GW (G0W0 from PBEsol) gives LiAgAl₂Sn₂Se₈ [Imm2] (uniaxial strain ∥ [001]: +1%) an onset of strong absorption (10 per μm) of 2.692 eV, a reflectance at 589 nm of 24.58 %, a refractive index at 589 nm of 2.920, an extinction coefficient at 589 nm of 0.347, a refractive index at 193 nm of 2.090 and an extinction coefficient at 193 nm of 2.301.
PBEsol predicts that wurtz-stannite Ag₂HgGeS₄ [Pmn2₁] has an onset of strong absorption (10 per μm) of 1.940 eV, a reflectance at 589 nm of 28.28 %, a refractive index at 589 nm of 3.173, an extinction coefficient at 589 nm of 0.531, a refractive index at 193 nm of 2.192 and an extinction coefficient at 193 nm of 1.689.